DFT results

Compound; Symmetry; Case; Method; Cell volume per atom [Å³/atom]
NOCl; Pnma, orthorhombic; at 3 GPa; r2SCAN+D3(BJ); 15.5
Hg2Cd5S7; I-4m2; -; SevenNet-0 (machine-learned potential); 26.5
TaRh; Pm-3m, cubic; -; r²SCAN; 16.0
Ba2Ge2AsP3; C2, monoclinic; -1.6% [001] uniaxial strain; PBEsol; 25.8
HfPbO4; Cmmm, orthorhombic; -; TM; 13.4
CaMgS2; Pmmn, orthorhombic; -; HSE06; 21.5
In7GaSe4S4; P3m1; +0.75% uniaxial strain along [0001]; PET-OMat-S+D3(BJ) (machine-learned potential); 27.4
Ba3ScCa2O9; P-3m1; -; r²SCAN; 16.3
Mn2Fe4CoNi5; Pmm2, orthorhombic; +1% [010] uniaxial strain; PBEsol; 10.6
PdSi2; I4/mmm; -; r²SCAN; 15.0
Cs2KInF4; Cm, monoclinic; -; HSE06; 25.8
BaSrCa4P2Sb2; I4mm; -; r²SCAN; 36.9
AgZn2GaS4; Aem2; -; r²SCAN; 20.5
Al8PAs5Sb2; R3m; -0.5% biaxial strain in the (11-20) plane; PBEsol; 23.9
Ta8V; I4/mmm, tetragonal; -; r²SCAN; 17.6
TaNbAs2; P3m1, trigonal; -; PET-MAD-S 1.6 (machine-learned potential); 18.8